DFT results

Task: estimate the phonons alone in r2SCAN, at 300 K result for YIn₇ (space group Fm-3m).
Answer: electron MFP at room temperature from r²SCAN 5.2 nm

Q: What does phonons alone in r2SCAN, at 300 K give for HfNb₃C₄ (space group Pm-3m)?
A: The electron MFP at room temperature from r²SCAN is 3.8 nm.

Task: estimate the phonons alone in r2SCAN, at 300 K result for HfReSi (space group P-62m).
Answer: electron MFP at room temperature from r²SCAN 8.0 nm

Task: estimate the phonons alone in r2SCAN, at 300 K result for Zr₄CuO₂ (space group Cmcm).
Answer: electron MFP at room temperature from r²SCAN 3.6 nm

Q: What does phonons alone in r2SCAN, at 300 K give for Sc₃Ni₂ (space group I4/mmm)?
A: The electron MFP at room temperature from r²SCAN is 4.5 nm.

Task: estimate the phonons alone in r2SCAN, at 300 K result for ε-Hf₃N₂.
Answer: electron MFP at room temperature from r²SCAN 7.3 nm

Q: What does phonons alone in r2SCAN, at 300 K give for Hf₂Ge (space group I4/mcm)?
A: The electron MFP at room temperature from r²SCAN is 9.6 nm.

Task: estimate the phonons alone in r2SCAN, at 300 K result for Sm₃Cu₄Ge₄ (space group Immm).
Answer: electron MFP at room temperature from r²SCAN 13.8 nm